Q: What does DFT-r2SCAN give for a (10-13)-oriented surface of RuAc5S4 [P63/mmc]?
A: The r2SCAN E_ads(N2, molecular) is -2.72 eV.